At the DFT-HSE06 level, neutral cadmium on the germanium site (next to 6 Cd and 3 Yb) in YbCdGe (space group P31m, #157) (27-atom supercell) shows a density of states within about 0.4 eV of the Fermi level of 0.262 states/eV per atom.